Computed values

1. rhombohedral Pd<sub>2</sub>NiAu (11-20) surface (#166), 6.9 Å thick film: HSE06 (remark: doubtful: it includes the strain energy of another functional's geometry) specific surface energy 1.45 J/m2
2. Hf4InC2As (P-6m2), (11-20) surface, 8.3 Å film: PBEsol specific surface energy 2.31 J/m2
3. orthorhombic NbRhNi<sub>2</sub> (100) surface (#59), 8.5 Å thick film: PBEsol specific surface energy 2.51 J/m2
4. cubic NbW (111) surface (#227), 14.8 Å thick film: PBEsol+SOC specific surface energy 3.21 J/m2
5. hexagonal Ti<sub>4</sub>SnC<sub>2</sub>P (11-20) surface (#187), 4.7 Å thick film: HSE06 (remark: doubtful: it includes the strain energy of another functional's geometry) specific surface energy 2.35 J/m2
6. rhombohedral Cd<sub>5</sub>SSe<sub>3</sub>Te (11-20) surface (#160), 6.5 Å thick film: PBEsol specific surface energy 0.34 J/m2
7. MgIn2As2 (P63/mmc), (10-10) surface, 10.5 Å film: PET-OMat-S (machine-learned potential) specific surface energy 0.67 J/m2
8. rhombohedral MnHgTe<sub>2</sub> (11-20) surface (#166), 5.7 Å thick film: r2SCAN (remark: doubtful: it includes the strain energy of another functional's geometry) specific surface energy 0.41 J/m2
9. tetragonal FePtPdNi (100) surface (#119), 7.6 Å thick film: PBEsol specific surface energy 2.31 J/m2
10. FeCo5 (Cmmm), (010) surface, 15.8 Å film: r2SCAN specific surface energy 2.56 J/m2
11. NaBH4 (P42/nmc), (110) surface, 9.0 Å film: WC (remark: doubtful: it includes the strain energy of another functional's geometry) specific surface energy 0.11 J/m2
12. hexagonal Ca<sub>3</sub>MnGa<sub>3</sub>Ge<sub>2</sub> (10-10) surface (#189), 6.0 Å thick film: r2SCAN specific surface energy 1.06 J/m2
13. tetragonal Fe<sub>5</sub>PtPdNi<sub>3</sub> (110) surface (#99), 5.5 Å thick film: r2SCAN (remark: doubtful: it includes the strain energy of another functional's geometry) specific surface energy 2.23 J/m2
14. monoclinic Lu<sub>2</sub>Zr<sub>2</sub>O<sub>7</sub> (110) surface (#12), 16.3 Å thick film: HSE06 specific surface energy 1.22 J/m2
15. tetragonal W<sub>3</sub>Si<sub>4</sub> (100) surface (#139), 4.8 Å thick film: r2SCAN specific surface energy 2.95 J/m2
16. Co4Pd3 (Immm), (100) surface, 3.9 Å film: PBEsol specific surface energy 2.28 J/m2
17. tetragonal Sr<sub>4</sub>CaS<sub>5</sub> (100) surface (#139), 8.4 Å thick film: PET-OMAD-S (machine-learned potential) specific surface energy 0.86 J/m2
18. monoclinic lanthanum indate (LaInO<sub>3</sub>) (#11), (010) facet, 6.1 Å thick film: r2SCAN specific surface energy 0.99 J/m2
19. Sc2C (R-3m), (11-20) surface, 13.2 Å film: HSE06 (remark: doubtful: it includes the strain energy of another functional's geometry) specific surface energy 1.96 J/m2
20. tetragonal BaCuSn (100) surface (#129), 9.4 Å thick film: PET-OMAD-S (machine-learned potential) specific surface energy 0.57 J/m2
21. tetragonal Ba<sub>2</sub>As (100) surface (#139), 12.3 Å thick film: HSE06 (remark: doubtful: it includes the strain energy of another functional's geometry) specific surface energy 0.34 J/m2
22. wolframite-type scandium tantalate (110) surface, 7.3 Å thick film: LDA (remark: doubtful: it includes the strain energy of another functional's geometry) specific surface energy 1.63 J/m2
23. Pt4PdNi5 (P4/mmm), (110) surface, 7.6 Å film: HSE06 (remark: doubtful: it includes the strain energy of another functional's geometry) specific surface energy 1.72 J/m2
24. tetragonal YSc<sub>2</sub>N<sub>3</sub> (100) surface (#129), 9.8 Å thick film: r2SCAN specific surface energy 2.44 J/m2